First-principles data

HSE06 ΔSCF on r2SCAN+rVV10 geometries run on α-cristobalite SiO2(101) surface with 4.9 single silanol groups per nm², C atom (in a molecule with no bond to the surface; bonded to 3 F and C) of intact adsorbed CF3COOH, coverage = 0.61/nm2 (remark: its lab check passed, but had no case like this) finished: C 1s XPS peak position on a binding-energy scale zeroed at the adsorbate-free surface's vacuum level and calibrated with one measured line = 298.90 eV